U2PaNa3N6 [C2/m, #12] by r2SCAN shifted to the HSE06 gap -> direct optical absorption onset E_onset at 1 μm⁻¹ 3.08 eV, calculated offset of the absorption onset above the band gap 0.08 eV, direct optical absorption onset E_onset at 10 μm⁻¹ 3.47 eV, direct absorption coefficient at 589 nm 0.00 per μm, ideal PCE at 0.5 μm absorber thickness (direct transitions only) 3.5 %
SnAcKS4 [P21/m, #11] by r2SCAN+rVV10 shifted to the HSE06 gap -> direct optical absorption onset E_onset at 1 μm⁻¹ 3.34 eV, calculated offset of the absorption onset above the band gap 0.12 eV, direct optical absorption onset E_onset at 10 μm⁻¹ 4.00 eV, direct absorption coefficient at 589 nm 0.00 per μm, ideal PCE at 0.5 μm absorber thickness (direct transitions only) 1.9 %
HfNa2Te3O12 [R-3m, #166] by r2SCAN shifted to the HSE06 gap -> direct optical absorption onset E_onset at 1 μm⁻¹ 4.24 eV, calculated offset of the absorption onset above the band gap 0.76 eV, direct optical absorption onset E_onset at 10 μm⁻¹ 4.74 eV, direct absorption coefficient at 589 nm 0.00 per μm, ideal PCE at 0.5 μm absorber thickness (direct transitions only) 0.0 %
C14H10N6O4Zn [Cc] by r2SCAN+rVV10 shifted to the HSE06 gap -> direct optical absorption onset E_onset at 1 μm⁻¹ 4.46 eV, calculated offset of the absorption onset above the band gap 0.02 eV, direct optical absorption onset E_onset at 10 μm⁻¹ 4.54 eV, direct absorption coefficient at 589 nm 0.00 per μm, ideal PCE at 0.5 μm absorber thickness (direct transitions only) 0.0 %
BeMgSe2 [Cm, #8] by r2SCAN shifted to the HSE06 gap -> direct optical absorption onset E_onset at 1 μm⁻¹ 4.01 eV, calculated offset of the absorption onset above the band gap 0.30 eV, direct optical absorption onset E_onset at 10 μm⁻¹ 4.94 eV, direct absorption coefficient at 589 nm 0.00 per μm, ideal PCE at 0.5 μm absorber thickness (direct transitions only) 0.0 %
GaPb2LiCl6 [R3, #146] by r2SCAN+rVV10 shifted to the HSE06 gap -> direct optical absorption onset E_onset at 1 μm⁻¹ 3.88 eV, calculated offset of the absorption onset above the band gap 0.15 eV, direct optical absorption onset E_onset at 10 μm⁻¹ 3.94 eV, direct absorption coefficient at 589 nm 0.00 per μm, ideal PCE at 0.5 μm absorber thickness (direct transitions only) 0.1 %
CdK2GeSe4 [I-42m, #121] by r2SCAN+rVV10 shifted to the HSE06 gap -> direct optical absorption onset E_onset at 1 μm⁻¹ 3.24 eV, calculated offset of the absorption onset above the band gap 0.58 eV, direct optical absorption onset E_onset at 10 μm⁻¹ 3.47 eV, direct absorption coefficient at 589 nm 0.00 per μm, ideal PCE at 0.5 μm absorber thickness (direct transitions only) 2.7 %
LiCuSO4F [C2/c, #15] by r2SCAN shifted to the HSE06 gap -> direct optical absorption onset E_onset at 1 μm⁻¹ 4.39 eV, calculated offset of the absorption onset above the band gap 0.03 eV, direct optical absorption onset E_onset at 10 μm⁻¹ 4.83 eV, direct absorption coefficient at 589 nm 0.00 per μm, ideal PCE at 0.5 μm absorber thickness (direct transitions only) 0.0 %
Mo3Gd2O12 [Pba2, #32] by r2SCAN shifted to the HSE06 gap -> direct optical absorption onset E_onset at 1 μm⁻¹ 5.23 eV, calculated offset of the absorption onset above the band gap 0.13 eV, direct optical absorption onset E_onset at 10 μm⁻¹ 5.56 eV, direct absorption coefficient at 589 nm 0.00 per μm, ideal PCE at 0.5 μm absorber thickness (direct transitions only) 0.0 %
AgSrP3O9 [P-1, #2] by r2SCAN shifted to the HSE06 gap -> direct optical absorption onset E_onset at 1 μm⁻¹ 5.85 eV, calculated offset of the absorption onset above the band gap 0.78 eV, direct optical absorption onset E_onset at 10 μm⁻¹ 7.83 eV, direct absorption coefficient at 589 nm 0.00 per μm, ideal PCE at 0.5 μm absorber thickness (direct transitions only) 0.0 %
Ta2NaKO6 [P4/mmm, #123] by r2SCAN shifted to the HSE06 gap -> direct optical absorption onset E_onset at 1 μm⁻¹ 4.38 eV, calculated offset of the absorption onset above the band gap 0.72 eV, direct optical absorption onset E_onset at 10 μm⁻¹ 4.55 eV, direct absorption coefficient at 589 nm 0.00 per μm, ideal PCE at 0.5 μm absorber thickness (direct transitions only) 0.0 %
ZnTlLiBr4 [P21/m, #11] by r2SCAN shifted to the HSE06 gap + SOC -> direct optical absorption onset E_onset at 1 μm⁻¹ 4.51 eV, calculated offset of the absorption onset above the band gap 0.19 eV, direct optical absorption onset E_onset at 10 μm⁻¹ 4.74 eV, direct absorption coefficient at 589 nm 0.00 per μm, ideal PCE at 0.5 μm absorber thickness (direct transitions only) 0.0 %